First-principles data

Crystal, Space group, Case, Theory, Remark, Result
monoclinic HfGe₂, C2/c, "Sn incorporated on the Ge sublattice (SnGe) (8-fold site), 1-in-20 replacement", DFT-PBEsol, -, substitution energy 0.5 eV
tetragonal AgCuHgSiS₄, I4̄, "(100) slab, thickness t = 13.8 Å", DFT-HSE06, -, calculated band gap 0.0 eV
Ni2AuInSb, P3m1, "(11-20) surface, 6.3 Å film", r2SCAN+rVV10, -, density of states within about 0.2 eV of the Fermi level 0.679 states/eV per atom
rhombohedral In₆ReO₁₂, R3̄, "neutral H interstitial defect (Hᵢ), relative to the pure elements, supercell of 38 atoms", DFT-HSE06, doubtful: it includes the strain energy of another functional's geometry, formation energy -0.5 eV